Nb3AsP2 [C2] (+1.6% biaxial strain in the (100) plane) was studied in DFT-r2SCAN, where its volume per atom equals 16.9 Å3/atom.